With DFT-r2SCAN, we obtain for Ba3Rh2Sn3 (Cmcm) a closest Rh–Sn contact distance of 2.70 Å, a closest Ba–Sn contact distance of 3.40 Å and a closest Ba–Rh contact distance of 3.50 Å.
Calculations on Ni₁₂Cr₃W (P4/mmm) with DFT-r2SCAN yield a closest Cr–Ni contact distance of 2.47 Å, a shortest Ni–Ni distance of 2.49 Å and a closest W–Ni contact distance of 2.51 Å.
With DFT-r2SCAN, we obtain for Sc4CoIr (C2/c) a closest Sc–Co contact distance of 2.60 Å and a closest Sc–Ir contact distance of 2.70 Å.
With r²SCAN+rVV10, we obtain for EuLuAgTe3 (Cmcm) a closest Ag–Te contact distance of 2.75 Å, a closest Lu–Te contact distance of 3.05 Å and a closest Eu–Te contact distance of 3.28 Å.
With r²SCAN+rVV10, we obtain for Sn₂SrSb₂ (R3̄m) a closest Sn–Sb contact distance of 2.96 Å and a closest Sr–Sb contact distance of 3.34 Å.
Calculations on ZrSnS2 (R-3m) with DFT-r2SCAN yield a closest Zr–S contact distance of 2.57 Å and a closest Sn–S contact distance of 2.84 Å.
With DFT-r2SCAN, we obtain for MgSrBaF₆ (P3̄1c) a closest Mg–F contact distance of 2.00 Å, a closest Sr–F contact distance of 2.40 Å and a closest Ba–F contact distance of 2.62 Å.
Calculations on AlZnPd₂Sr₂ (Ibam) with DFT-r2SCAN yield a closest Pd–Al contact distance of 2.53 Å, a closest Pd–Zn contact distance of 2.62 Å and a closest Sr–Pd contact distance of 3.26 Å.
With DFT-r2SCAN, we obtain for Sr5Ag3 (I4/mcm) a shortest Ag–Ag distance of 2.84 Å and a closest Sr–Ag contact distance of 3.36 Å.
Calculations on Nb₂ThSrO₈ (I4̄) with DFT-r2SCAN yield a closest Nb–O contact distance of 1.87 Å, a closest Th–O contact distance of 2.42 Å and a closest Sr–O contact distance of 2.54 Å.
Calculations on GaInAuLa (F4̄3m) with DFT-r2SCAN yield a closest Au–In contact distance of 3.11 Å, a closest La–Au contact distance of 3.11 Å and a closest La–Ga contact distance of 3.11 Å.
With DFT-r2SCAN, we obtain for PtScCa (P4/nmm) a closest Sc–Pt contact distance of 2.71 Å and a closest Ca–Pt contact distance of 3.17 Å.
Calculations on La3Pd7Cu2 (R-3m) with DFT-r2SCAN yield a closest Pd–Cu contact distance of 2.59 Å, a shortest Pd–Pd distance of 2.72 Å, a closest La–Pd contact distance of 3.13 Å and a closest La–Cu contact distance of 3.15 Å.
Calculations on AlLa₄ (C2/m) with DFT-r2SCAN yield a shortest La–La distance of 2.99 Å and a closest La–Al contact distance of 3.19 Å.
Calculations on AuGaSi (C2/m) with DFT-r2SCAN yield a shortest Si–Si distance of 2.34 Å, a closest Au–Si contact distance of 2.47 Å and a closest Au–Ga contact distance of 2.60 Å.
With DFT-r2SCAN, we obtain for ScCuAs2 (P4/nmm) a closest Cu–As contact distance of 2.48 Å, a shortest As–As distance of 2.66 Å and a closest Sc–As contact distance of 2.82 Å.
With r²SCAN+rVV10, we obtain for Rb₃SI (Pnma) a closest Rb–S contact distance of 3.13 Å and a closest Rb–I contact distance of 3.62 Å.
With DFT-r2SCAN, we obtain for Co₃K₂Se₄ (Fmmm) a closest Co–Se contact distance of 2.32 Å and a closest K–Se contact distance of 3.44 Å.
Calculations on Sr₄PCl₅ (Immm) with r²SCAN+rVV10 yield a closest Sr–Cl contact distance of 2.90 Å and a closest Sr–P contact distance of 2.97 Å.
Calculations on Rb3Cu2HgCl9 (P-3m1) with r²SCAN+U+rVV10 yield a closest Cu–Cl contact distance of 2.42 Å, a closest Hg–Cl contact distance of 2.61 Å and a closest Rb–Cl contact distance of 3.48 Å.
Calculations on CrV₆Si (Amm2) with DFT-r2SCAN yield a shortest V–V distance of 2.51 Å, a closest V–Cr contact distance of 2.52 Å and a closest V–Si contact distance of 2.55 Å.
Calculations on Y₅AsSe₅ (C2/m) with r²SCAN+rVV10 yield a closest Y–Se contact distance of 2.80 Å and a closest Y–As contact distance of 2.82 Å.
Calculations on BaSr6Au3 (P21/m) with DFT-r2SCAN yield a closest Sr–Au contact distance of 3.11 Å and a closest Ba–Au contact distance of 3.82 Å.
With r²SCAN+rVV10, we obtain for C13H12Cl2N2OZn (P-1) a closest H–C contact distance of 1.08 Å, a closest N–C contact distance of 1.29 Å, a closest C–O contact distance of 1.33 Å, a closest N–Zn contact distance of 2.04 Å and a closest Zn–Cl contact distance of 2.20 Å.
With DFT-r2SCAN, we obtain for Sn₄AgPt₃Ca₂ (P4̄m2) a closest Pt–Sn contact distance of 2.60 Å, a closest Ag–Sn contact distance of 2.71 Å and a closest Ca–Sn contact distance of 3.45 Å.
With DFT-r2SCAN, we obtain for Sn₃RuNb₁₂ (Pmmm) a shortest Nb–Nb distance of 2.45 Å, a closest Nb–Ru contact distance of 2.85 Å and a closest Nb–Sn contact distance of 2.91 Å.
With r²SCAN+rVV10, we obtain for Ag₂Ba₃As₄ (C2/m) a closest Ag–As contact distance of 2.57 Å, a shortest As–As distance of 2.57 Å and a closest Ba–As contact distance of 3.35 Å.
With r²SCAN+rVV10, we obtain for CsNaTiS3 (C2/c) a closest Ti–S contact distance of 2.19 Å, a closest Na–S contact distance of 2.73 Å and a closest Cs–S contact distance of 3.42 Å.
With DFT-r2SCAN, we obtain for Au₅Cu₆Si (Immm) a closest Cu–Si contact distance of 2.40 Å and a closest Cu–Au contact distance of 2.60 Å.
Calculations on YbNbB₂O₆ (R3̄) with DFT-r2SCAN yield a closest B–O contact distance of 1.38 Å, a closest Nb–O contact distance of 2.10 Å and a closest Yb–O contact distance of 2.33 Å.
Calculations on AlZnSr₄ (P4/mmm) with DFT-r2SCAN yield a closest Sr–Zn contact distance of 3.37 Å and a closest Sr–Al contact distance of 3.41 Å.
Calculations on Ru₄TiHf₅ (P4/mmm) with DFT-r2SCAN yield a closest Hf–Ru contact distance of 2.80 Å and a closest Hf–Ti contact distance of 2.95 Å.